Simulation summary

Crystal & Space group & System & Theory & Density of states within about 0.2 eV of the Fermi energy [states/eV per atom] & Maximum site-projected spin moment [μ_B] & Maximum on-site orbital magnetic moment (absolute value) [μ_B] \\
\hline
Sc2Ru3Co & R-3m & +2% uniaxial strain along [0001] & PBEsol+SOC & 0.926 & 0.448 & 0.053 \\